Formula & System & Functional & Remark & Log10 of the net rate per site in s⁻¹, ignoring competing reactions (150 °C) & Log10 of the net rate per site in s⁻¹, ignoring competing reactions (250 °C) & Log10 of the net rate per site in s⁻¹, ignoring competing reactions (350 °C) & Log10 of the net rate per site in s⁻¹, ignoring competing reactions (450 °C) \\
\hline
OH-terminated amorphous HfO₂ (6.7 OH nm⁻²) & reaction C2H6ClOSi* + H* → C2H7ClOSi at a full inhibitor layer of dichlorodimethylsilane (bound by SiMe2Cl2 + H* → SiC2H6Cl* + HCl; 3.3 per nm²), 1.19 nm² surface unit cell & transition-state theory on optB88-vdW//r2SCAN+rVV10 & r2SCAN+rVV10 missed its lab check on layers' densities and losses; one patch of a glass that a learned potential made; the loss may only thin the layer; the saddle may be that of another motion & 2.8 & 6.0 & 8.1 & 9.4 \\